formula  case  theory  remark  result
As_Si defect in the topmost plane of the Si-terminated (111) surface of NiSi2  -  RPBE on rescaled rev-vdW-DF2 geometries  the same calculation in rev-vdW-DF2 missed its lab check on pure metals  substitution energy (As taken from gaseous AsH3 minus 3/2 H2, Si returned to solid Si) -0.63 eV; segregation energy (from the like site 4.6 Å deep, negative if this site is favored) -1.09 eV
β-silicon nitride  Fe on the Si site (Fe_Si), charge +1, spin 5/2, about Cs symmetry, nucleus: Si with 4 N at 1.72 to 1.76 Å, 3.17 Å from the atom with the most spin  r²SCAN on HSE06 geometries  a state with opposed spins is lower; not HSE06's ground state  net spin on the atom (in its Voronoi cell) 0.004 electrons
MgCp2 adsorbed on hydroxylated bixbyite Y2O3(111), with 3.1 bridging OH per nm²  0.52 intact molecules per nm²  rev-vdW-DF2//r²SCAN+rVV10  not checked against measurements; partly dissociated, with a bond stretched by over 18%  adsorption energy (negative if bound) -1.57 eV
pyridine adsorbed on bare monoclinic ZrO2(-111)  coverage 0.75 per nm², intact  HSE06-D3//r²SCAN+rVV10  -  adsorption energy (negative if bound) -1.50 eV